1. unsupported (010) nanosheet comprising 6 cationic layers of orthorhombic Pca21-Hf0.5Zr0.5O2, polar axis c, Hf and Zr in alternate planes, 2×1 cell, bare, doped with 2 Gd for Hf and 1 O vacancy per 53 Å² cell, dopants in the outermost cation layer: r2SCAN+rVV10 (remark: this method missed its lab check; the doped film is only metastable with the dopants in the middle; includes a rearrangement of a face with the dopants in the middle) dopant segregation energy relative to the middle of the slab (negative = favorable) -0.026 eV per Gd